| Formula | Space group | Method | net magnetization [μB per atom] | experiment |
|---|---|---|---|---|
| Sc5Zr3N8 | R-3m, #166 | r²SCAN | 0.00 | - |
| X1-LSO | - | r²SCAN | 0.00 | - |
| Heusler Co2VGa | - | r²SCAN | 0.50 | saturation moment per atom 0.48 μB (L2_1 Heusler) |
| Li2EuGeSe4 | I-42m | r²SCAN | 0.00 | - |
| AuSbF6 | P-1, #2 | PBE0 | 0.00 | - |
| 2H-silver cobalt oxide | - | r²SCAN | 0.00 | - |
| rock-salt ScBi | Fm-3m | r²SCAN+rVV10 | 0.00 | - |
| CeOs2Si2 | I4/mmm | r²SCAN | 0.20 | - |